Computed values

DFT (PBEsol) predicts that the (10$\bar{1}$1) face of cobalt germanide Co$_{3}$Ge$_{2}$ (R$\bar{3}$m, No. 166) (4.2 Å thick film) has a density of states N(E) averaged over approximately E$_{F}$ ± 0.2 eV of 1.144 states/eV per atom, a spin polarisation in the vicinity of the Fermi level of -45.23 % and a largest local spin magnetic moment μ$_{spin}$ of 1.460 Bohr magnetons.
HSE06 hybrid DFT gives the zinc actinium oxide ZnAc$_{2}$O$_{4}$ (I4/mmm, No. 139) a lattice constant a of 5.601 Å, a unit-cell edge length b of 5.600 Å, a lattice parameter c of 13.23 Å, a density of 9.338 g cm⁻³, an average nearest-neighbour interatomic distance of 2.223 Å and an average distance between Zn and its 4 nearest neighbours of 1.980 Å.
r2SCAN meta-GGA gives neutral Ta on the Mo site (TaMo) in MoTa$_{2}$Se$_{4}$Te$_{2}$ (P3m1, No. 156) (periodic cell with 36 atoms) (remark: doubtful: the cells may differ in a second way, such as a distortion that only some of them made, so their differences needn't come from the stated change) a density of states N(E) averaged over approximately E$_{F}$ ± 0.4 eV of 0.532 states/eV per atom.
r²SCAN+D3(BJ) predicts that a neutral Sc vacancy (VSc) (next to 1 As and 5 Te) in Sc$_{3}$AsTe$_{3}$ (P2$_{1}$/m, No. 11) (28-atom cell, μ$_{i}$ = μ$_{i}$(pure element)) has a defect formation energy of 5.59 eV.
HSE06 hybrid DFT gives the (001) surface of Zr2Ni7 (C2/m) (11.9 Å film) a density of states N(E) averaged over approximately E$_{F}$ ± 0.2 eV of 0.509 states/eV per atom.
DFT-LDA predicts that a neutral P vacancy (VP) in NiAs-type AlP (P-rich case, periodic cell with 48 atoms) (remark: doubtful: it includes the strain energy of another functional's geometry) has a defect formation energy of 2.06 eV.
HSE06 hybrid DFT predicts that the (110) face of mercury zinc sulfide HgZn$_{2}$S$_{3}$ (P2$_{1}$, No. 4) (3.8 Å thick film) has a calculated minimum direct band gap of 3.281 eV.
r2SCAN meta-GGA gives the Ru-Ir-Ni-Al compound RuIr$_{2}$NiAl$_{4}$ (P4mm, No. 99) a lattice constant a of 2.982 Å, a lattice parameter c of 11.66 Å, a density of 10.44 g cm⁻³, an average nearest-neighbour interatomic distance of 2.539 Å and a minimum nearest-neighbour distance of 2.494 Å.
HISS gives a neutral Ti vacancy (site 4 of 5) in Ti12AgZn3 (P4/mmm) (32-atom cell) a density of states N(E) averaged over approximately E$_{F}$ ± 0.4 eV of 0.847 states/eV per atom.
N12 predicts that neutral Si on the Ga site (SiGa) in strontium calcium gallium silicide SrCaGaSi (Amm2, No. 38) (periodic cell with 28 atoms) has a density of states N(E) averaged over approximately E$_{F}$ ± 0.4 eV of 0.464 states/eV per atom.
r2SCAN meta-GGA predicts that the Sn$_{5}$Se$_{5}$S(010) surface (C2/m, No. 12) (8.7 Å thick film) has a density of states N(E) averaged over approximately E$_{F}$ ± 0.2 eV of 0.337 states/eV per atom.
DFT (PBEsol) gives Cu-site Sb (SbCu) in barium copper oxide Ba$_{2}$CuO$_{3}$ (Immm, No. 71) (1/5 substitution) a substitutional energy of -0.64 eV.
HISS predicts that Ti3Ga (Pmmn) has a density of states N(E) averaged over approximately E$_{F}$ ± 0.2 eV of 0.466 states/eV per atom.
HSE06 hybrid DFT gives In-site Si (SiIn) (next to 4 As) in AlIn$_{4}$N$_{2}$As$_{3}$ (Cm, No. 8) (1/12 substitution) a substitutional energy of -0.19 eV.
r²SCAN-L predicts that Sn$_{3}$WS$_{4}$Se$_{4}$ (Cm, No. 8) has a density of states N(E) averaged over approximately E$_{F}$ ± 0.4 eV of 0.380 states/eV per atom.
r2SCAN meta-GGA gives Al-site Zn (ZnAl) (site 1 of 3) in Pt-Cu-Al compound PtCuAl$_{6}$ (Pmmm, No. 47) (1/24 substitution) a lattice constant a of 2.787 Å, a unit-cell edge length b of 5.561 Å, a lattice parameter c of 7.703 Å, a doped-site bond distance d$_{avg}$, averaged over the 12 nearest neighbours of 2.834 Å and a lattice volume change on a per-atom basis of -0.261 %.
r2SCAN meta-GGA predicts that a neutral B-on-Ru antisite in Mg3Ru3Ga2B (P-62m) (27-atom cell) has a density of states N(E) averaged over approximately E$_{F}$ ± 0.4 eV of 0.324 states/eV per atom.
r²SCAN+rVV10 gives a neutral S vacancy (site 4 of 4) in ZrWMo2S8 (P-6m2) (36-atom cell) a density of states N(E) averaged over approximately E$_{F}$ ± 0.4 eV of 0.191 states/eV per atom.
HSE06 hybrid DFT predicts that the KGeF$_{2}$Cl(010) surface (P2$_{1}$/m, No. 11) (11.7 Å thick film) has a calculated bandgap of 4.78 eV.
HSE06 hybrid DFT gives Hf substituting for Zr in MgZrAu6 (C2/m) (1 in 4) a density of states N(E) averaged over approximately E$_{F}$ ± 0.4 eV of 0.281 states/eV per atom.
DFT (PBEsol) gives neutral Rh on the Ga site (RhGa) in Y-Rh-Ga compound Y$_{2}$RhGa$_{6}$ (P$\bar{3}$, No. 147) (periodic cell with 27 atoms) a density of states N(E) averaged over approximately E$_{F}$ ± 0.4 eV of 0.519 states/eV per atom.
N12 gives vanadium-site W (W$_\text{V}$) in Sc-V-Ni compound Sc$_{2}$VNi$_{9}$ (P4/mmm, No. 123) (1/4 substitution) (remark: doubtful: it includes the strain energy of another functional's geometry) a substitutional energy of 0.36 eV.
DFT-LDA gives the (110) face of Mn-Pt-Ni compound Mn$_{3}$Pt$_{2}$Ni$_{5}$ (Pmmm, No. 47) (8.4 Å thick film) (remark: doubtful: it includes the strain energy of another functional's geometry) a specific surface energy of 2.57 J/m2.
DFT (PBEsol) predicts that Y-site Sc (ScY) in Mg-Y-Pd compound Mg$_{3}$YPd$_{4}$ (P4/mmm, No. 123) (1/4 substitution) has a substitutional energy of -0.19 eV.